Computed values

We ran RPBE on r2SCAN+rVV10 geometries on a shorted metal-ferroelectric-metal structure of Pca2_1 Hf₀.₅Zr₀.₅O₂(001) with Ti-terminated TiN(111) as top and bottom electrodes (8 cation planes thick, ordered alloy, rock-salt TiN strained to fit the film, abrupt single-domain model, polarization counted from cubic fluorite, with 1/2 O removed and 1/2 F added for each outermost cation at its top interface, at the bottom electrode) (remark: the same calculation in r2SCAN+rVV10 missed its lab check; includes any change in the interface's bonding) and found that its ferroelectric modulation of the electron barrier height (polarisation away from minus towards the electrode) is 0.45 eV.
We ran PBEsol on r2SCAN+rVV10 geometries on a shorted capacitor of tetragonal (P4mm) PbZr0.5Ti0.5O3 (001) between Cu(001) electrodes (16 cation planes thick, ending in (Zr,Ti)O2 below and PbO above, ordered alloy, fcc Cu strained to fit the film, single domain, at the top electrode) (remark: the same calculation in r2SCAN+rVV10 missed its lab check; an interface reacted; a band edge may be pinned at the Fermi level; includes any change in the interface's bonding) and found that its ferroelectric modulation of the electron barrier height (polarisation away from minus towards the electrode) is 0.07 eV.
We ran PBEsol with a finer k-mesh on r2SCAN+rVV10 geometries on a w-Al₀.₆₇Sc₀.₃₃N(0001) capacitor (Pt(111) electrodes, shorted, V = 0) (8 cation planes thick, ordered alloy with zigzag chains of the rarer cation, fcc Pt strained to fit the film, abrupt single-domain model, with Nb in place of the metal of the electrode's first plane at its top interface, at the bottom electrode) (remark: the same calculation in r2SCAN+rVV10 missed its lab check; an electrode reconstructed; includes any change in the interface's bonding) and found that its ferroelectric modulation of the electron barrier height (polarisation away from minus towards the electrode) is -0.42 eV.
When a wurtzite Al₀.₈₆B₀.₁₄N(0001) capacitor with N-terminated WN(0001) electrodes under short-circuit boundary conditions (WN of NiAs structure type constrained to the film's in-plane cell, ordered alloy 8 cationic layers thick with minority cations along zigzag chains, one domain, sharp interfaces) is calculated with LDA on r2SCAN+rVV10 geometries (remark: the same calculation in r2SCAN+rVV10 missed its lab check; the electrode is strained by up to 5.5%; an electrode reconstructed; includes any change in the interface's bonding), the ferroelectric modulation of the electron barrier height (polarisation away from minus towards the electrode) is -0.44 eV.